Computed values

Within rev-vdW-DF2, the dissociation of adsorbed MoO2F2 into adsorbed MoO2F and F on H-precovered Mo(110) (10.7 H atoms per nm²) (A = 1.12 nm²) is found to have a molybdenum-fluorine distance in the activated complex (bond being broken) of 2.56 Å, an abs(ν_imag) at the TS, rigid slab of 52 cm-1, a net atomic Bader charges summed over the adsorbate in the transition state of -1.98 e and a change in forward activation energy on including zero-point energy of -0.03 eV.